crystal & method & remark & thermodynamic threshold energy at 0 K [eV] \\
\hline
AsBr⁻ + H dissociation channel of electron attachment to an isolated AsHBr molecule & CCSD(T)//ωB97X-D3(BJ) & not checked against measurements & 1.34 \\
gas-phase dissociative ionization e⁻ + Mo(EtCp)(CO)2(NO) → Mo(CO)2(NO)⁺ + EtCp + 2 e⁻ & B2GP-PLYP-D3(BJ)//ωB97X-D3(BJ) & not checked against measurements & 12.12 \\